Simulation summary

Compound, Symmetry, System, Method, Remark, Result, experimental value
8H-SiC, -, "uniaxial [112̄0] strain of +1.5%, laterally clamped", PBE, -, "energy difference ΔE with respect to the unstrained lattice 3.457 meV/atom; σ (uniaxial, tension positive) 6.937 GPa", -
monoclinic Ge₂Sb₂Se₂Te₃, Cm, -, r2SCAN, -, lattice parameter a 13.52 Å; lattice constant b 5.910 Å; unit-cell parameter c 9.621 Å; ρ_calc 5.629 g/cm³; average nearest-neighbor distance 2.715 Å; lattice angle β of the conventional cell 134.5 deg, -
tetragonal NbZrN₂, P4/mmm, under uniaxial strain of +1.5% in the [100] direction, PBE, -, volume per atom 11.5 Å^3/atom, -
hexagonal MnTaSi, P6̄2m, -, r2SCAN+rVV10, doubtful: it includes the strain energy of another functional's geometry, E_f -0.49 eV per atom, -
trigonal MoTiC, P3m1, -, MACE-MPA-0 (machine-learned potential), -, lowest q = 0 optical phonon frequency ν_opt (minus sign if imaginary) 149.8 1/cm, -
Ga3As2Sb, Imm2, -, PBE, -, K_0 55 GPa, -
rhombohedral LuYO₃, R32, under biaxial strain of +2% in the (112̄0) plane, PBE, -, lattice parameter a 5.808 Å; unit-cell parameter c 15.41 Å; ρ_calc 7.034 g/cm³; average nearest-neighbor distance 2.228 Å; d_min(O–first shell) 2.213 Å; maximum first-shell O–neighbour separation r_max 2.406 Å, -
rhombohedral MnO, R3̄m, "-1.5% biaxial strain in (0001), no Poisson relaxation", PBEsol, -, harmonic mean of the directional hole effective masses 0.678 m_0; max. atomic spin moment m_s 4.239 Bohr magnetons; energy difference ΔE with respect to the unstrained lattice 6.613 meV/atom; average in-plane stress (tensile positive) -6.564 GPa, "unstrained MnO (NaCl type, rhombohedrally distorted, R-3m): ordered moment = 4.7 μB (for Mn)"